Sc2Zn2Si in C2/m by DFT (r2SCAN) -> density of electronic states g(E) within roughly 0.4 eV on either side of the Fermi level 0.598 states/eV per atom
trigonal Cs3F2Cl in P-3m1, trigonal, (10-10) slab, 15.2 Å thick layer by DFT (r2SCAN) -> surface energy γ 0.34 J/m²
NbTi2Mo2S10 in Cm, neutral S vacancy (site 4 of 10), 30-atom cell by GFN1-xTB (tight binding) -> density of electronic states g(E) within roughly 0.4 eV on either side of the Fermi level 0.789 states/eV per atom
monoclinic ZrHfSe3Te in C2/m, monoclinic, atomically thin sheet, 2-layer-thick film by r2SCAN+D3(BJ) (remark: doubtful: the cells may differ in a second way, such as a distortion that only some of them made, so their differences needn't come from the stated change) -> CBM depth below vacuum 5.13 eV
tetragonal W3B2 in P4/mbm, tetragonal, (101) slab, 9.7 Å thick layer by optPBE-vdW (remark: doubtful: it includes the strain energy of another functional's geometry) -> surface energy γ 3.33 J/m²
orthorhombic DySI in Pmmn, orthorhombic by rVV10 (remark: not the ground state) -> average volume per atom 34.0 Å³ per atom
orthorhombic Zn3Ca2Ge in Pmc21, orthorhombic, (010) slab, 7.7 Å thick layer by hybrid DFT (HSE06) (remark: doubtful: it includes the strain energy of another functional's geometry) -> surface energy γ 0.95 J/m²
orthorhombic AuAgPdCr in Pmmm, orthorhombic by hybrid DFT (HSE06) -> average volume per atom 16.5 Å³ per atom
orthorhombic Au3Ba2Si in Pmm2, orthorhombic, point defect Ag_Au (next to 2 Si), 1-in-12 replacement by DFT-PBEsol -> density of electronic states g(E) within roughly 0.4 eV on either side of the Fermi level 0.562 states/eV per atom
orthorhombic SnSi4C in Imm2, orthorhombic, neutral point defect V_Sn, 30-atom cell, μ_i = μ_i(pure element) by PET-MAD-S 1.6 (machine-learned potential) -> E_f 0.71 eV
trigonal AlGaTeS in P3m1, trigonal, point defect Bi_Te, 1-in-9 replacement by PBEsol+D3(BJ) (remark: doubtful: it includes the strain energy of another functional's geometry) -> ΔE_sub 1.28 eV
Cs3Li3Fe3AsS5 in P-1, close pair by DFT-PBEsol -> M_tot per cell 20 μ_B, largest atomic spin magnetic moment 3.140 μ_B, energy change ΔE on forming the pair from isolated defects -0.341 eV